{"compound": "NaGaGeS4", "space_group": "#82", "system": "(110)-oriented surface", "method": "r2SCAN+rVV10", "remark": "from the mean of two faces 0.6 eV apart; a learned potential puts a cut that couldn't be used 0.10 J/m² lower", "χ (semilocal DFT) [eV]": 3.66, "ionization potential (semilocal DFT) [eV]": 6.92}
{"compound": "pyrite-type MgTe2", "space_group": "Pa-3", "method": "DD-RSH-CAM with spin-orbit coupling", "theoretical bandgap [eV]": 1.85}